DFT results

Formula  Symmetry  Case  Method  Remark  Highest Γ-point phonon frequency [1/cm]
Sc2GaN3  I4/mmm, no. 139  -  DFT-r2SCAN  without LO-TO splitting  673
CsRb2NbSe3Te  Cm, no. 8  uniaxially strained by +1% along [010]  HISS  without LO-TO splitting  330
In7PAs6  R3m, no. 160  under an applied pressure of 6 GPa  DFT-PBEsol  without LO-TO splitting  342
Zr2N2O  I4/mmm, no. 139  -  SevenNet-0+D3(BJ) (machine-learned potential)  without LO-TO splitting  683
TiAg  Pmma, no. 51  -  DFT-PBEsol  without LO-TO splitting  232
tetrafluorosilane (SiF4)  I-43m, no. 217  under an applied pressure of 8 GPa  rVV10  without LO-TO splitting  938
NbVAu2  P4/mmm  +0.75% biaxial strain in the (110) plane  DFT-r2SCAN  without LO-TO splitting  199
Na4CuI5  Immm, no. 71  -  PET-OMat-S (machine-learned potential)  without LO-TO splitting  168
IrPt2Pd  P4/mmm, no. 123  -  PET-OMat-S (machine-learned potential)  without LO-TO splitting  189
Te2Se  P63mc, no. 186  under an applied pressure of 3 GPa  DFT (LDA)  without LO-TO splitting  209
CdZn4Se4Te  R3m  at 2 GPa  DFT-PBEsol  without LO-TO splitting  238
stannite Ag2ZnSiS4  -  -  vdW-DF2  without LO-TO splitting  451